Within optPBE-vdW, the (11-20) surface of SrGe2 (R-3m) (4.1 Å film) (remark: doubtful: it includes the strain energy of another functional's geometry) is found to have an E_surf of 0.67 J m⁻².
A 2D form of HfTiSnS6 (R3) (2 layers) was studied in HSE06+D3(BJ) (remark: doubtful: the cells may differ in a second way, such as a distortion that only some of them made, so their differences needn't come from the stated change), where its IP equals 7.16 eV.
Within r2SCAN+SOC, BaSrCa2Zn2N4 (Amm2) is found to have an effective mass of electrons of 0.39 m₀.
A neutral Zn-on-Te antisite defect (next to 3 Mg and 1 Zn) in MgZn2SeTe2 (P3m1) (24-atom cell, from the pure elements) was studied in optPBE-vdW (remark: doubtful: it includes the strain energy of another functional's geometry), where its ΔE_f equals 3.30 eV.